Formula & Space group & Case & Method & Negative of the energy of reaction with solid silicon [eV per Si atom] & First-step silicon uptake by weight of starting material [%] \\
\hline
Sc2Sn3TeO12 & Cmmm & species: Si & DFT-r2SCAN & 6.03 & 3.3 \\
orthorhombic perovskite HfSrO$_3$ & Pnma, No. 62 & - & DFT-r2SCAN & 0.00 & 0.0 \\